Calculated properties

formula & space group & case & method & density of states within about 0.4 eV of the Fermi energy [states/eV per atom] \\
\hline
Y$_3$Ru$_3$Ga$_8$ & No. 12 & Sc substituting for Y (16-fold site), 1 in 6 & optB88-vdW & 0.530 \\